Simulation summary

HSE06 run on BeHg4Se3TeS (C2) (remark: doubtful: it includes the strain energy of another functional's geometry) finished: ΔH_mix relative to BeHg₄Se₃Te₂ (Imm2) and BeHg₄Se₃S₂ (Imm2) = -0.223 meV per atom